Computed values

SnGe3P4 (C2/m) was studied in r2SCAN+D3(BJ), where its mean distance from Ge to its 4 nearest neighbours equals 2.395 Å and its mean distance from Sn to its 4 nearest neighbours equals 2.521 Å. In3Au2Mg3Ge (#8) was studied in DFT-PBEsol, where its mean distance from Ge to its 4 nearest neighbours equals 2.725 Å and its mean distance from In to its 4 nearest neighbours equals 2.834 Å. SnGe2Si3C2 (#8) was studied in DFT (r2SCAN), where its mean distance from Ge to its 4 nearest neighbours equals 2.183 Å and its mean distance from Sn to its 4 nearest neighbours equals 2.419 Å. Within hybrid DFT (HSE06), Cu4SiGeS6 (P1) is found to have a mean distance from Ge to its 4 nearest neighbours of 2.248 Å. Within DFT-PBEsol, SnGe2C2Si7 (Cm) is found to have a mean distance from Ge to its 4 nearest neighbours of 2.374 Å and a mean distance from C to its 4 nearest neighbours of 1.986 Å. Sn9Ge3Si8 (#5) was studied in DFT (r2SCAN), where its mean distance from Ge to its 4 nearest neighbours equals 2.598 Å and its mean distance from Sn to its 4 nearest neighbours equals 2.627 Å.